gaseous TiCl3(OAc), name: (acetato)trichlorotitanium by binary-encounter-Bethe (BEB) theory on G0W0 levels//ωB97X-D3(BJ) (remark: not checked against measurements) => peak total electron-impact ionization cross section 20.8 Å², electron energy at the peak of the ionization cross section 78 eV
gaseous InCl(NH3), name: amminechloroindium by binary-encounter-Bethe (BEB) theory on G0W0 levels//ωB97X-D3(BJ) (remark: this method missed its lab check) => peak total electron-impact ionization cross section 11.9 Å²